Simulation summary

[r²SCAN+rVV10] Ba2ScInSe5 (Cmc21): mh* along b = 0.70 m_e, hole mass parallel to the c-axis = 2.1 m_e, mh* (∥ a) = 2.8 m_e
[r²SCAN] tetragonal Sr2CaPd2 (P4/mbm): interband contribution to ε2 at 0.5 eV = 64, interband contribution to ε2 at 0.75 eV = 38, interband contribution to ε2 at 1 eV = 29, interband contribution to ε2 at 1.25 eV = 32, interband contribution to ε2 at 1.5 eV = 17, interband contribution to ε2 at 2 eV = 13
[r²SCAN] orthorhombic Tb3GaO6 (Cmc2_1): mean atoms-in-molecules (AIM) charge on Tb = 2.19 e, mean atoms-in-molecules (AIM) charge on Ga = 1.85 e, mean atoms-in-molecules (AIM) charge on O = -1.40 e
[r²SCAN] orthorhombic Fr2PbO3 (Cmcm): average Bader volume per Fr atom = 36.9 Å^3, average Bader volume per Pb atom = 16.8 Å^3, average Bader volume per O atom = 17.3 Å^3
[r²SCAN+rVV10] tetragonal VTe (P4/nmm): Pugh's ratio B/G = 1.47, longitudinal sound velocity vL = 2.90 km/s, vt = 1.73 km/s, mean acoustic wave velocity = 1.92 km/s, Debye temperature = 194 K, theoretical minimum κL = 0.41 W m-1 K-1
[r²SCAN] tetragonal YSc2Mg3 (P4/mmm): logarithmic volume derivative of the magnetic moment = 1.21, bulk modulus = 48.6 GPa
[r²SCAN] KEu(SO4)2 (P-1): formation energy from the elements = -2.12 eV/atom
[r²SCAN shifted to the HSE06 gap] cubic HfRuIrAl (F-43m): refractive index in the long-wavelength limit = 5.47, high-frequency dielectric constant = 29.9, n(589 nm) = 4.94, energy at which direct absorption first reaches 1 per micrometre = 0.64 eV, calculated E_onset − Eg = 0.05 eV, energy at which direct absorption first reaches 10 per micrometre = 1.07 eV
[r²SCAN] Y3IrAg2 (P-3m1): shear elastic modulus = 33.0 GPa, Young's modulus = 88.5 GPa, Poisson ratio = 0.34, theoretical density = 8.39 g/cm^3, bulk modulus = 92.1 GPa, A^U = 0.05
[r²SCAN] AgAuZn2 (Cm): average Bader volume per Ag atom = 17.1 Å^3, average Bader volume per Au atom = 20.2 Å^3, average Bader volume per Zn atom = 12.5 Å^3
[r²SCAN+U] trigonal CsFe(SO4)2 (P-3m1): mean Fe spin moment together with the spin it induces in its surroundings = 5 Bohr magnetons
[r²SCAN shifted to the HSE06 gap] monoclinic RaZr(AsO4)2 (C2/m): refractive index in the long-wavelength limit = 1.73, high-frequency dielectric constant = 2.98, n(589 nm) = 1.75, Δn (long-wavelength limit) = 0.041, Δn at 589 nm = 0.043, Abbe coefficient = 49
[r²SCAN] tetragonal Ag4As (I4/m): maximum ρλ over the transport axes = 18.8 ×10⁻¹⁶ Ω m²
[r²SCAN+rVV10] rhombohedral Tb7PtI12 (R-3): single-crystal elastic constant C15 = -1.5 GPa
[r²SCAN+rVV10] trigonal KSrPmCl6 (P-31c): average Bader volume per K atom = 22.0 Å^3, average Bader volume per Sr atom = 19.0 Å^3, average Bader volume per Pm atom = 17.9 Å^3, average Bader volume per Cl atom = 37.7 Å^3
[r²SCAN] orthorhombic WCoRuIr (Pmmm): interband contribution to ε2 at 3 eV = 32, interband contribution to ε2 at 5 eV = 11
[r²SCAN + spin-orbit coupling] orthorhombic Sr3Ga2P4 (Pnnm): spin-orbit-induced spin splitting in the valence band = 0.00 meV, valence-band spin-splitting coefficient α = 0.00 eV Å, spin splitting ΔCB = 0.00 meV, conduction band spin splitting parameter αc = 0.00 eV Å
[r²SCAN] ZrTiBi (Cmcm): Vzz(Zr) = -6.15 ×10²¹ V/m², asymmetry parameter of the electric field gradient at Zr = 0.90, magnitude of the Zr quadrupole coupling constant = 26.2 MHz, frequency of the uppermost Zr NQR line = 7.04 MHz, Vzz(Ti) = 1.37 ×10²¹ V/m², asymmetry parameter of the electric field gradient at Ti = 0.32
[r²SCAN] monoclinic Li2Ag2MgCl6 (C2/m): energy separation ΔE to the next valence band = 0.04 eV
[HSE] monoclinic Na2Zn(OH)4 (P2_1/c): calculated smallest direct gap = 5.21 eV, calculated E_gap with SO coupling = 5.21 eV
[r²SCAN+rVV10] cubic KTaI6 (F-43m): volume = 44.6 Å³ per atom
[HSE] monoclinic Sc3Np(BO3)4 (C2): calculated band gap Eg = 3.94 eV
[r²SCAN] Ti2AlSi3 (Amm2): volume = 14.5 Å³ per atom
[r²SCAN] orthorhombic BaAg2GeS4 (I222): shear elastic modulus = 18.1 GPa, Young's modulus = 47.6 GPa, Poisson ratio = 0.31, theoretical density = 4.81 g/cm^3, bulk modulus = 38.9 GPa, A^U = 0.64; vs experimental value: BaAg2GeS4 (tetragonal, I-42m): density 4.898 g/cm³ (calculated from X-ray cell)